Simulation summary

ScZr4In5 [P4/mmm] / r2SCAN / shear modulus: 52.0 GPa / Young's modulus: 132 GPa / Poisson ratio: 0.27 / density: 7.42 g/cm³ / hydrostatic bulk modulus: 93.8 GPa / universal anisotropy index: 0.71
Y3CoGa5 [P-62m] / r2SCAN / resistivity times mean free path along worst axis: 26.6 ×10⁻¹⁶ Ω m²
orthorhombic Zr3P [Pnma] / r2SCAN / formation energy: -0.9 eV per atom
La2Ru5Ga9 [I4/mmm] / r2SCAN / mean interband ε2 from 800 to 2500 nm: 22
tetragonal RhPd2Pt3 [P4/mmm] / r2SCAN / calculated band gap with spin-orbit coupling: 0.00 eV
monoclinic CuIrF6 [C2/c] / r2SCAN / elastic constant (C46): 6.1 GPa
tetragonal Sc5MgPd4 [P4/mmm] / r2SCAN (remark: metallic, and in good metals electrons carry most of the heat) / bulk over shear modulus: 2.48 / longitudinal sound speed: 4.79 km/s / transverse sound speed: 2.45 km/s / mean sound speed: 2.75 km/s / Debye temperature: 307 K / minimum lattice thermal conductivity: 0.76 W/(m K)
rhombohedral RbTlB2Br8 [R-3] / r2SCAN+rVV10 / electron density of states mass: 2.5 m_e / effective density of conduction states at 300 K: 9.9e+19 per cm³ / distance to the next conduction band: 0.13 eV / hole mass: 4.3 m_e / hole density of states mass: 7.3 m_e / effective density of valence states at 300 K: 5e+20 per cm³